Computed values

DFT-r2SCAN run on Y3AlS (R-3m, #166) finished: theoretical energy band gap = 0.00 eV
HISS run on HfSn2Se6 (R-3) finished: theoretical energy band gap = 1.33 eV
DFT-HSE06 run on CsPb2F5 (I4/mmm) finished: theoretical energy band gap = 4.92 eV
HISS run on Nb5IrRh4 (P4/mmm, #123) finished: theoretical energy band gap = 0.00 eV